{"compound": "ZrTi2Mo", "space_group": "P4/mmm, #123", "method": "PBEsol", "resistivity times mean free path, ρλ (in the basal plane) [10⁻¹⁶ Ω m²]": 5.360, "resistivity times mean free path, ρλ (along c) [10⁻¹⁶ Ω m²]": 10.19}
{"compound": "BaAgCu", "space_group": "P-6m2", "method": "PBEsol", "resistivity times mean free path, ρλ (in the basal plane) [10⁻¹⁶ Ω m²]": 18.29, "resistivity times mean free path, ρλ (along c) [10⁻¹⁶ Ω m²]": 25.53}
{"compound": "YTiSb", "space_group": "P4/nmm, #129", "method": "PBEsol", "resistivity times mean free path, ρλ (in the basal plane) [10⁻¹⁶ Ω m²]": 12.31, "resistivity times mean free path, ρλ (along c) [10⁻¹⁶ Ω m²]": 42.50, "Poisson's ratio (Hill average)": 0.284, "longitudinal speed of sound in a polycrystal [km/s]": 4.974, "transverse speed of sound in a polycrystal [km/s]": 2.734, "elastic Debye temperature [K]": 321.4}
{"compound": "ScPdCu", "space_group": "I4mm, #107", "method": "r²SCAN", "resistivity times mean free path, ρλ (in the basal plane) [10⁻¹⁶ Ω m²]": 11.88, "resistivity times mean free path, ρλ (along c) [10⁻¹⁶ Ω m²]": 10.58}
{"compound": "PdAuMg", "space_group": "I4mm, #107", "method": "r²SCAN", "resistivity times mean free path, ρλ (in the basal plane) [10⁻¹⁶ Ω m²]": 12.13, "resistivity times mean free path, ρλ (along c) [10⁻¹⁶ Ω m²]": 10.04}
{"compound": "AgZrZn2", "space_group": "P4/mmm", "method": "r²SCAN", "resistivity times mean free path, ρλ (in the basal plane) [10⁻¹⁶ Ω m²]": 9.096, "resistivity times mean free path, ρλ (along c) [10⁻¹⁶ Ω m²]": 10.79}
{"compound": "TiPtGe", "space_group": "P-6m2", "method": "r²SCAN", "resistivity times mean free path, ρλ (in the basal plane) [10⁻¹⁶ Ω m²]": 31.14, "resistivity times mean free path, ρλ (along c) [10⁻¹⁶ Ω m²]": 14.58}
{"compound": "TiWAl", "space_group": "I4mm, #107", "method": "r²SCAN", "resistivity times mean free path, ρλ (in the basal plane) [10⁻¹⁶ Ω m²]": 8.720, "resistivity times mean free path, ρλ (along c) [10⁻¹⁶ Ω m²]": 32.51}
{"compound": "BaCo2GeP", "space_group": "I4mm, #107", "method": "PBEsol", "resistivity times mean free path, ρλ (in the basal plane) [10⁻¹⁶ Ω m²]": 14.99, "resistivity times mean free path, ρλ (along c) [10⁻¹⁶ Ω m²]": 25.05, "Poisson's ratio (Hill average)": 0.246, "longitudinal speed of sound in a polycrystal [km/s]": 4.878, "transverse speed of sound in a polycrystal [km/s]": 2.833, "elastic Debye temperature [K]": 357.1}
{"compound": "VRuSi", "space_group": "I4mm, #107", "system": "lattice fixed to that of MoRuSi", "method": "r²SCAN", "resistivity times mean free path, ρλ (in the basal plane) [10⁻¹⁶ Ω m²]": 13.61, "resistivity times mean free path, ρλ (along c) [10⁻¹⁶ Ω m²]": 7.917}
{"compound": "Ba2CuAgC", "space_group": "P4/mmm", "method": "PBEsol", "resistivity times mean free path, ρλ (in the basal plane) [10⁻¹⁶ Ω m²]": 30.78, "resistivity times mean free path, ρλ (along c) [10⁻¹⁶ Ω m²]": 17.49, "Poisson's ratio (Hill average)": 0.290, "longitudinal speed of sound in a polycrystal [km/s]": 3.671, "transverse speed of sound in a polycrystal [km/s]": 1.997, "elastic Debye temperature [K]": 227.4}
{"compound": "SrCa2Ag", "space_group": "P4mm", "method": "r²SCAN", "resistivity times mean free path, ρλ (in the basal plane) [10⁻¹⁶ Ω m²]": 18.29, "resistivity times mean free path, ρλ (along c) [10⁻¹⁶ Ω m²]": 18.71}
{"compound": "YRu2GeP", "space_group": "I4mm", "method": "PBEsol", "resistivity times mean free path, ρλ (in the basal plane) [10⁻¹⁶ Ω m²]": 20.24, "resistivity times mean free path, ρλ (along c) [10⁻¹⁶ Ω m²]": 9.368, "Poisson's ratio (Hill average)": 0.268, "longitudinal speed of sound in a polycrystal [km/s]": 6.000, "transverse speed of sound in a polycrystal [km/s]": 3.377, "elastic Debye temperature [K]": 441.6}
{"compound": "Zr3Si", "space_group": "I4/mmm, #139", "method": "PBEsol", "resistivity times mean free path, ρλ (in the basal plane) [10⁻¹⁶ Ω m²]": 9.989, "resistivity times mean free path, ρλ (along c) [10⁻¹⁶ Ω m²]": 14.10}
{"compound": "YScAg2", "space_group": "P4/mmm", "system": "on the lattice of YScCu2", "method": "r2SCAN+D3(BJ)", "resistivity times mean free path, ρλ (in the basal plane) [10⁻¹⁶ Ω m²]": 10.01, "resistivity times mean free path, ρλ (along c) [10⁻¹⁶ Ω m²]": 13.10}
{"compound": "ZrTi2Cu", "space_group": "P4/mmm, #123", "method": "r²SCAN", "resistivity times mean free path, ρλ (in the basal plane) [10⁻¹⁶ Ω m²]": 13.92, "resistivity times mean free path, ρλ (along c) [10⁻¹⁶ Ω m²]": 40.64}
{"compound": "AuCu2Zn", "space_group": "P4/mmm, #123", "method": "r²SCAN", "resistivity times mean free path, ρλ (in the basal plane) [10⁻¹⁶ Ω m²]": 7.820, "resistivity times mean free path, ρλ (along c) [10⁻¹⁶ Ω m²]": 8.200}
{"compound": "Ta2CAs", "space_group": "R3m", "method": "r²SCAN", "resistivity times mean free path, ρλ (in the basal plane) [10⁻¹⁶ Ω m²]": 10.72, "resistivity times mean free path, ρλ (along c) [10⁻¹⁶ Ω m²]": 8.898}
{"compound": "NiCu2Zn", "space_group": "P4/mmm, #123", "method": "PBEsol", "resistivity times mean free path, ρλ (in the basal plane) [10⁻¹⁶ Ω m²]": 9.445, "resistivity times mean free path, ρλ (along c) [10⁻¹⁶ Ω m²]": 18.76}
{"compound": "Cd3Sb2", "space_group": "P-3m1, #164", "method": "PBEsol", "resistivity times mean free path, ρλ (in the basal plane) [10⁻¹⁶ Ω m²]": 18.14, "resistivity times mean free path, ρλ (along c) [10⁻¹⁶ Ω m²]": 25.16, "Poisson's ratio (Hill average)": 0.398, "longitudinal speed of sound in a polycrystal [km/s]": 2.980, "transverse speed of sound in a polycrystal [km/s]": 1.225, "elastic Debye temperature [K]": 138.7}
{"compound": "ScHfAl", "space_group": "P4/nmm, #129", "method": "PBEsol", "resistivity times mean free path, ρλ (in the basal plane) [10⁻¹⁶ Ω m²]": 17.27, "resistivity times mean free path, ρλ (along c) [10⁻¹⁶ Ω m²]": 20.90, "Poisson's ratio (Hill average)": 0.366, "longitudinal speed of sound in a polycrystal [km/s]": 4.091, "transverse speed of sound in a polycrystal [km/s]": 1.881, "elastic Debye temperature [K]": 227.4}
{"compound": "YHfSb", "space_group": "P4/nmm, #129", "method": "PBEsol", "resistivity times mean free path, ρλ (in the basal plane) [10⁻¹⁶ Ω m²]": 12.12, "resistivity times mean free path, ρλ (along c) [10⁻¹⁶ Ω m²]": 40.42, "Poisson's ratio (Hill average)": 0.294, "longitudinal speed of sound in a polycrystal [km/s]": 4.143, "transverse speed of sound in a polycrystal [km/s]": 2.238, "elastic Debye temperature [K]": 257.0}
{"compound": "Sc2Cu3Zn", "space_group": "P-3m1, #164", "method": "PBEsol", "resistivity times mean free path, ρλ (in the basal plane) [10⁻¹⁶ Ω m²]": 10.99, "resistivity times mean free path, ρλ (along c) [10⁻¹⁶ Ω m²]": 8.061, "Poisson's ratio (Hill average)": 0.383, "longitudinal speed of sound in a polycrystal [km/s]": 4.709, "transverse speed of sound in a polycrystal [km/s]": 2.050, "elastic Debye temperature [K]": 279.3}
{"compound": "Zr4NiSn", "space_group": "I422, #97", "method": "PBEsol", "resistivity times mean free path, ρλ (in the basal plane) [10⁻¹⁶ Ω m²]": 19.83, "resistivity times mean free path, ρλ (along c) [10⁻¹⁶ Ω m²]": 12.51, "Poisson's ratio (Hill average)": 0.369, "longitudinal speed of sound in a polycrystal [km/s]": 4.723, "transverse speed of sound in a polycrystal [km/s]": 2.154, "elastic Debye temperature [K]": 266.0}